DFT results

r2SCAN run on LaHfSbO6 [P-31c] (remark: without LO-TO splitting) finished: ω_max(Γ) = 670 cm⁻¹
r2SCAN run on Rb2Cd(CO3)2 [R-3m] (remark: without LO-TO splitting) finished: ω_max(Γ) = 1400 cm⁻¹